Calculated properties

compound & space group & case & method & lattice constant a [Å] & lattice constant b [Å] & lattice constant c [Å] & mean distance from the doped site to its 4 nearest neighbours [Å] & change in volume per atom [%] \\
\hline
ordered Sn0.125Ge0.6875Si0.1875 & No. 6 & point defect Al_Ge (site 1 of 11), 4.55% Al doping & r²SCAN & 7.078 & 4.033 & 13.51 & 2.485 & 0.196 \\